- pristine rutile GeO$_{2}$(110), etch step CH3Cl(g) → CH3 (on 1 O) + Cl (on 1 Ge) (CH3Cl breaking its C-Cl bond), 1.07 nm² cell: r²SCAN+rVV10 (remark: sensitive to the slab's thickness; charges from the smooth valence density) q$_{Bader}$(reacting Ge) at the TS 2.46 e, q$_{Bader}$(reacting O) at the TS -1.18 e, q$_{Bader}$(reacting C) at the TS 0.00 e, q$_{Bader}$(reacting Cl) at the TS -0.47 e